{"compound": "Sn2SSeTe2", "space_group": "P3m1", "system": "I-on-Te substitution (site 2 of 2), site fraction 1/8", "method": "PET-MAD-S 1.6 (machine-learned potential)", "remark": "doubtful: it includes the strain energy of another functional's geometry", "ΔE_sub [eV]": -0.82}